crystal  case  method  remark  result
one Li atom on free-standing graphene with a four-atom hole (one C and its three neighbours) whose 6 rim atoms each carry one H  where it lands, in a periodic sheet of 74 atoms  r2SCAN+rVV10  -  work function of the atom-bearing side 3.81 eV
Mo(110) surface carrying 1.2 adsorbed chlorine atoms per nm², with no termination before adsorption  0.84 nm² cell  RPBE//r2SCAN+rVV10  r2SCAN+rVV10 missed its lab check on level shifts  Φ 4.35 eV; change in surface work function compared with the surface before modification -0.03 eV